DFT results

Task: estimate the MACE-MPA-0 (machine-learned potential) result for tetragonal MgHg4STe4 (I-4m2) (remark: without LO-TO splitting).
Answer: highest-frequency Γ mode without LO–TO splitting 239 cm-1

Task: estimate the r2SCAN+D3(BJ) result for rhombohedral Bi3SbSe2Te4 (R3m) (+0.75% [1-100] uniaxial strain) (remark: without LO-TO splitting).
Answer: highest-frequency Γ mode without LO–TO splitting 174 cm-1